Computed values

We ran DFT-r2SCAN on Y2Ga2Ge (C2/m) and found that its ρλ figure of merit along the worst transport axis is 28.5 ×10⁻¹⁶ Ω m².
We ran DFT-r2SCAN on Mg8Ag6Zn (R-3, #148) and found that its unscreened intraband plasma energy is 6.26 eV, its smallest principal Drude plasma energy ħω_p is 6.07 eV, its lowest plasmon energy ħω_pl is 8.68 eV, its plasmonic quality factor −ε1/ε2 at 633 nm is 1.3, its solar energy absorption of an opaque layer is 23 % and its visible light transmittance of a 10 nm film is 33 %.
When Au3Zn8 (C2/m, #12) is calculated with DFT-r2SCAN, the elastic stiffness constant C11 is 196 GPa, the elastic stiffness constant C12 is 98.9 GPa, the elastic stiffness constant C13 is 76.5 GPa, the elastic stiffness constant C22 is 154 GPa, the elastic stiffness constant C23 is 108 GPa and the elastic stiffness constant C33 is 159 GPa.
We ran r2SCAN+rVV10 on KTbS2 (R-3m) and found that its EFG Vzz (K) is -1.79 ×10²¹ V/m², its η of the EFG at K is 0.00, its unsigned quadrupole coupling constant (QCC) of K is 2.62 MHz, its frequency of the uppermost K NQR line is 1.31 MHz, its EFG Vzz (S) is -0.023 ×10²¹ V/m² and its η of the EFG at S is 0.00.
When La2PtAu (Pmc21) is calculated with DFT-r2SCAN, the absorptive part of the interband relative permittivity at 3 eV is 11 and the absorptive part of the interband relative permittivity at 5 eV is 7.5.
When NaGaTeSe (Cc, #9) is calculated with r2SCAN+rVV10, the average Bader volume per Na atom is 10.7 Å^3, the average Bader volume per Ga atom is 16.0 Å^3, the average Bader volume per Te atom is 48.5 Å^3 and the average Bader volume per Se atom is 39.6 Å^3.
When Ir2GeSi (P21/m) is calculated with DFT-r2SCAN, the L* value is 69, the CIE 1976 a* coordinate is -2, the color parameter b* is -4 and the C*ab is 4.
When La2Pd4SnSi3 (P-4m2, #115) is calculated with DFT-r2SCAN, the C_abs/V of a small sphere in water (400–700 nm) is 25 μm²/μm³ and the C_abs/V of a small sphere in water (700–1350 nm) is 7.2 μm²/μm³.
We ran r2SCAN+rVV10 on C7H13NO8 (P21) and found that its average net Bader charge per C atom is 0.93 e, its average net Bader charge per H atom is 0.35 e, its average net Bader charge per O atom is -1.24 e and its average net Bader charge per N atom is -1.17 e.
When C10H8O4N6 (P-1, #2) is calculated with DFT-r2SCAN, the r2SCAN band gap without spin-orbit coupling is 3.00 eV.
We ran r2SCAN+rVV10 on VTe2 (R-3m, #166) and found that its density of states at the Fermi level with spin-orbit coupling is 0.15 per eV per atom.
We ran DFT-r2SCAN on Sc2CuGa2 (C2/m, #12) and found that its L* value is 74, its CIE 1976 a* coordinate is 2, its color parameter b* is 5 and its C*ab is 5.
When YCuMo2O8 (P1, #1) is calculated with DFT-r2SCAN, the average net Bader charge per Y atom is 2.35 e, the average net Bader charge per Cu atom is 0.91 e, the average net Bader charge per Mo atom is 2.80 e and the average net Bader charge per O atom is -1.11 e.
We ran DFT-r2SCAN on La2ScPd4Sn3 (P-4m2, #115) and found that its reflectance at 450 nm is 39 %, its reflectance at 550 nm is 46 %, its reflectance at 633 nm is 49 % and its reflectance at 650 nm is 51 %.
When B2 TiBe is calculated with DFT-r2SCAN, the ΔEf is -0.16 eV/atom.
We ran r2SCAN+rVV10 shifted to the HSE06 gap on Ba5Bi2O2 (C2/m, #12) and found that its refractive index n (λ → ∞) is 2.91, its ion-clamped dielectric constant is 8.47, its refractive index at a wavelength of 589 nm is 3.77, its long-wavelength birefringence is 0.206, its refractive-index anisotropy at 589 nm is 0.894 and its direct absorption onset at α = 1 μm⁻¹ is 1.51 eV.
When KNpS2 (R-3m) is calculated with r2SCAN+rVV10, the m*_DOS (electrons) is 0.81 m0, the CB effective density of states at 300 K is 1.8e+19 per cm³, the spacing of the two lowest conduction bands in the spin channel of the CBM is 0.63 eV, the separation between the spin-up and spin-down conduction band minima is 0.51 eV, the hole effective mass mh* is 1.0 m0 and the hole DOS mass mdh is 1.8 m0.
We ran r2SCAN+U on Na10Mn2O9 (P-1, #2) and found that its average volume per atom is 14.2 A^3/atom.
When Rb4KPu3O12 (Im-3m) is calculated with DFT-r2SCAN, the total magnetic moment per atom is 0.15 μB per atom.
We ran DFT-r2SCAN on ScZr5Al2 (Pbam, #55) and found that its EFG Vzz (Sc) is 0.42 ×10²¹ V/m², its η of the EFG at Sc is 0.65, its unsigned quadrupole coupling constant (QCC) of Sc is 2.26 MHz, its frequency of the uppermost Sc NQR line is 0.463 MHz, its EFG Vzz (Al) is 0.10 ×10²¹ V/m² and its η of the EFG at Al is 0.99.
When ZrTa2Se6 (C2/m, #12) is calculated with r2SCAN+rVV10, the elastic stiffness constant C11 is 44.7 GPa, the elastic stiffness constant C12 is 19.0 GPa, the elastic stiffness constant C13 is 25.3 GPa, the elastic stiffness constant C22 is 140 GPa, the elastic stiffness constant C23 is 21.7 GPa and the elastic stiffness constant C33 is 109 GPa.
We ran r2SCAN+rVV10 on CsCl-type YSb and found that its ΔEf is -0.97 eV/atom. In experiments on YSb (NaCl type, Fm-3m), the formation enthalpy is -50 kcal/mol.
We ran DFT-r2SCAN on YRuB2 (Pnma, #62) and found that its unscreened intraband plasma energy is 2.24 eV, its smallest principal Drude plasma energy ħω_p is 2.13 eV, its lowest plasmon energy ħω_pl is 19.04 eV, its solar energy absorption of an opaque layer is 50 %, its visible light transmittance of a 10 nm film is 25 % and its hyperbolic spectral bandwidth Δ(ħω) is 0.00 eV.
We ran DFT-r2SCAN on Ti3Mn2Al (P4/mmm, #123) and found that its plasma frequency is 3.15 eV, its r.m.s. Fermi speed is 3.71 ×10⁵ m/s, its ρλ is 20.0 ×10⁻¹⁶ Ω m², its plasma frequency along the direction where it is lowest is 1.88 eV, its max. plasma freq. is 3.62 eV and its resistivity–mean free path product along the best axis is 15.2 ×10⁻¹⁶ Ω m².